Simulation summary

Mg5Li in P-62m was studied in HSE06, where its calculated electronic band gap equals 0.00 eV.
Within rVV10, Ta2Se in P4/nmm (-2.4% uniaxial strain along [110]) is found to have a density of states N(E) averaged over approximately EF ± 0.2 eV of 0.713 states/eV per atom, an energy relative to the unstrained structure of 8.536 meV atom⁻¹ and a uniaxial stress σ (positive in tension) of -5.751 GPa.
AuBSe2 in I-42d was studied in SOGGA11, where its atomic volume equals 18.5 Å^3/atom.
Within WC, Rh2 W1 in Immm, orthorhombic is found to have a calculated electronic band gap of 0.00 eV.